Computed values

- Mo-Ru-Ir-Al compound MoRu₂Ir₂Al₄ [P3m1, No. 156], point defect Ru_Ir[0] (next to 7 Al and 1 Ru), 36-atom supercell: PBEsol mean density of states in a window of roughly ±0.4 eV centred on EF 0.740 states/eV per atom
- zirconium titanium indium carbide ZrTiInC [P6̄m2, No. 187], vanadium incorporated on the Ti sublattice, with 25% vanadium: revPBE mean density of states in a window of roughly ±0.4 eV centred on EF 0.412 states/eV per atom
- ordered Hf₀.₄Zr₀.₂Ti₀.₄N [C2/m, No. 12], point defect V_N[0] (next to 3 Hf, 2 Ti and 1 Zr), 30-atom supercell: r²SCAN+SOC mean density of states in a window of roughly ±0.4 eV centred on EF 0.405 states/eV per atom
- PbSi2Ge3 [P3m1]: AM05 mean density of states in a window of roughly ±0.4 eV centred on EF 0.161 states/eV per atom
- CaCu5 [P6/mmm], Ta substituting for Ca, 25% Ta: PBE mean density of states in a window of roughly ±0.4 eV centred on EF 0.515 states/eV per atom
- Eu-Pt-Al-Ga compound EuPtAl₂Ga [Fmm2, No. 42]: PBEsol+U mean density of states in a window of roughly ±0.4 eV centred on EF 0.456 states/eV per atom, DOS spin polarization near EF 9.84 %, maximum local spin moment 6.693 Bohr magnetons
- low-temperature orthorhombic lanthanum copper oxide, point defect V_Cu[0], 28-atom supercell: r2SCAN (remark: doubtful) mean density of states in a window of roughly ±0.4 eV centred on EF 0.143 states/eV per atom
- NbMo2TiN4 [P2/m], W substituting for Mo (site 2 of 2), 25% W: rev-vdW-DF2 mean density of states in a window of roughly ±0.4 eV centred on EF 0.343 states/eV per atom